Crystal, Symmetry, Theory, Remark, ΔH_f [eV/atom]
Al5N3As2, "C2, monoclinic", DFT (r2SCAN), -, -0.98
Ba4Au2BiP, Pmmm, MACE-MPA-0 (machine-learned potential), -, -0.85
Mg2SiTe4, "I-42m, tetragonal", revTPSS, -, -0.51
intermetallic Hf2Co2Cu, "P4/mbm, tetragonal", DFT-PBEsol, -, -0.26
intermetallic Ti3Mo2, "R-3m, rhombohedral", DFT-PBEsol, -, -0.12
ordered Zn0.5Cd0.5Se0.25Te0.75, "Amm2, orthorhombic", BLYP, doubtful: it includes the strain energy of another functional's geometry, -0.54
Hf2TiSe6 (hafnium titanium selenide), "C2/m, monoclinic", hybrid DFT (HSE06), doubtful: it includes the strain energy of another functional's geometry, -1.44
intermetallic Ti6IrPd, "Pm-3, cubic", SevenNet-l3i5 (machine-learned potential), -, -0.49
intermetallic IrNi3Cu4, "Cmm2, orthorhombic", optB88-vdW, doubtful: it includes the strain energy of another functional's geometry, 0.06
Ga3Al3As2Sb4, "P3m1, trigonal", DFT (LDA), -, -0.17
CrTiF6 (chromium titanium fluoride), "R-3, rhombohedral", DFT-PBEsol, -, -2.99
LaRu2CP, Cmcm, DFT-PBEsol, -, -0.67